{"formula": "underdense amorphous InGaZnO4 of density 5.53 g/cm³", "case": "Zn atom (neighbours O at 1.91, 1.92 and 2.01 Å; H at 1.77 Å; nearest metal Zn at 3.13 Å; 1.77 Å from the defect) at an O vacancy holding two H (charge +1; as two H on metals; the missing O was bonded to 1 Ga and 2 Zn; nearest metals Zn at 1.8 Å, Ga at 2.2 Å, Zn at 2.5 Å, Zn at 3.3 Å and Ga at 3.7 Å)", "xc": "LAK on r2SCAN geometries", "remark": "a learned potential made the glass; the structure isn't a minimum in HSE06; the isotropic part lacks core polarization; this form is never the stable one in HSE06", "⁶⁷Zn Fermi contact coupling constant [MHz]": -33.0, "principal ⁶⁷Zn HFCC (smallest in magnitude) [MHz]": -21.0, "intermediate-magnitude ⁶⁷Zn A-tensor principal component [MHz]": -32.4, "largest-magnitude principal component of the zinc-67 hyperfine interaction [MHz]": -45.6}